Simulation summary

uncovered TiN(100) vs. amorphous Si3N4 functionalized with NH2 at 4.3/nm² and NH at 4.3/nm², initial uptake of hydridodimethylaluminium with no inhibitor, 10 Pa precursor partial pressure by transition-state theory on rev-vdW-DF2//r2SCAN+rVV10 (no better than guessing on published processes) (remark: this method missed its lab check on sticking probabilities; first steps on ideal surfaces, not a film's selectivity; one patch of a glass that a learned potential made; the slab has a lower form; this approach missed its lab check on selectivity; uptake on Si3N4 may be too high; uptake on TiN(100) may be too high) -> log₁₀ of the uptake-rate ratio of TiN(100) to Si3N4 at 150 °C 0.0, log₁₀ of the uptake-rate ratio of TiN(100) to Si3N4 at 250 °C 0.0